DFT results

crystal  symmetry  system  method  remark  result
Rh  Fm-3m  interstitial S at the 1/2⟨110⟩ 60° dislocation, Burgers vector 1/2⟨110⟩, line along ⟨110⟩, glide plane (111), one defect per 8.0 Å of line  RPBE on PBEsol geometries  the same calculation in r2SCAN missed its lab check in other metals  E_b to the dislocation, positive if attractive 1.81 eV
Si  No. 227  interstitial S at the Lomer edge dislocation, Burgers vector 1/2⟨110⟩, line along ⟨110⟩, glide plane (001), core structure: 5/7 ring, one defect per 15.4 Å of line  HSE06 on r2SCAN geometries  the same calculation in r2SCAN missed its lab check; the crystal between the cell's cores is strongly sheared  defect–dislocation binding energy for q = 0, positive for attraction 2.80 eV
SiC  No. 186  Ti on Si's site at the C core of the Frank partial of vacancy type, 4H polytype, b = 1/4[0001], line direction ⟨11-20⟩, fault plane (0001), lowest-energy core found, one defect every 12.3 Å along the line  r2SCAN  this method missed its lab check in Si  defect–dislocation binding energy for q = 0, positive for attraction 1.79 eV
GaAs  No. 216  interstitial Cu at the Ga core of the 90° Shockley partial, Burgers vector 1/6⟨112⟩, line along ⟨110⟩, glide plane (111), core structure: glide set, with the double-period reconstruction, one defect per 16.0 Å of line  dielectric-dependent r2SCAN hybrid on r2SCAN geometries  the same calculation in r2SCAN missed its lab check in Si; includes the potential of a charged line, which depends on the cell  defect–dislocation binding energy for q = +1, positive for attraction 0.97 eV